Computed values

AlInSeTe3Zn (No. 1) was studied in MACE-MPA-0 (machine-learned potential), where its modulus of rigidity (Hill average) equals 17.55 GPa, its polycrystalline Young's modulus (Hill) equals 44.63 GPa, its Poisson's ratio ν_H in the Hill approximation equals 0.271, its longitudinal sound speed in the polycrystalline material equals 3.341 km s⁻¹, its isotropic aggregate V_S equals 1.871 km s⁻¹ and its Θ_D (elastic) equals 196.0 K.
Within MACE-MPA-0 (machine-learned potential), CaNiGa6 (P4/mmm) is found to have a modulus of rigidity (Hill average) of 30.22 GPa, a polycrystalline Young's modulus (Hill) of 77.53 GPa, an elastic constant C11 of 100.8 GPa, an elastic constant C12 of 28.98 GPa, an elastic constant C13 of 42.65 GPa and an elastic constant C33 of 107.2 GPa.
Within PET-OMat-S (machine-learned potential), Cl6CuNa2Sn (No. 146) is found to have a modulus of rigidity (Hill average) of 6.68 GPa, a polycrystalline Young's modulus (Hill) of 18.66 GPa, an elastic constant C11 of 41.95 GPa, an elastic constant C12 of 24.52 GPa, an elastic constant C13 of 23.13 GPa and an elastic constant C33 of 43.57 GPa.
Within MACE-MPA-0 (machine-learned potential), As4CdSi2Zn (No. 82) is found to have a modulus of rigidity (Hill average) of 26.32 GPa, a polycrystalline Young's modulus (Hill) of 69.95 GPa, an elastic constant C11 of 97.97 GPa, an elastic constant C12 of 59.28 GPa, an elastic constant C13 of 55.62 GPa and an elastic constant C33 of 79.98 GPa.